- monoclinic HfO2 (P21/c), F on O's site next to Nb on Hf's site: HSE06 net spin moment (charge +2) 0 μB, net spin moment (charge +1) 1 μB, net spin moment (charge 0) 2 μB
- β-Si3N4 (P63/m), P on Si's site next to a vacancy of Si: HSE06 (remark: the host may rearrange around P_Si–v_Si(-2); P_Si–v_Si can rearrange into a lower defect) net spin moment (charge -2) 1 μB
- 4H-SiC (No. 186), carbon–carbon complex (Cᵢ–C_{Si}): HSE06 net spin moment (charge +2) 0 μB, net spin moment (charge +1) 1 μB, net spin moment (charge -1) 1 μB
- m-ZrO₂, hydrogen interstitial (Hᵢ): HSE06 net spin moment (charge +1) 0 μB, net spin moment (charge -1) 0 μB
- GaN, lithium–carbon complex (Li_{Ga}–C_{Ga}): HSE06 net spin moment (charge +1) 2 μB, net spin moment (charge 0) 1 μB, net spin moment (charge -1) 0 μB
- InGaZnO4 (P2/m), Al on Zn's site next to a vacancy of In, an ordered alloy: HSE06 (remark: Al_Zn–v_In(+1) can rearrange into a lower defect; the host may rearrange around Al_Zn–v_In(+1); Al_Zn–v_In can rearrange into a lower defect) net spin moment (charge +1) 1 μB
- corundum (Al₂O₃), zirconium–germanium complex (Zr_{Al}–Ge_{Al}): HSE06 net spin moment (charge +2) 0 μB, net spin moment (charge 0) 0 μB, net spin moment (charge -1) 1 μB, net spin moment (charge -2) 0 μB
- GaAs, zinc–boron complex (Zn_{Ga}–B_{Ga}): HSE06 net spin moment (charge -1) 0 μB
- rutile TiO2 (P42/mnm), vacancy of O next to a vacancy of Ti: HSE06 (remark: sensitive to the host's soft mode) net spin moment (charge -2) 0 μB
- Si, silicon–antimony complex (Siᵢ–Sb_{Si}): HSE06 (remark: the host may rearrange around Sb_Si–Si_i(-1)) net spin moment (charge -1) 0 μB
- zinc-blende SiGe (No. 216), fluorine–phosphorus complex (Fᵢ–P_{Si}), ordered mixed crystal: HSE06 net spin moment (charge 0) 0 μB
- ZnO, missing oxygen atom (V_{O}): HSE06 net spin moment (charge +2) 0 μB, net spin moment (charge 0) 0 μB